Calculated properties

GGA-PBEsol run on TiNi2Pd (P4/mmm) finished: TiPd3–TiNi3 mixing energy (Pm-3m endmembers as reference) = 30.41 meV/atom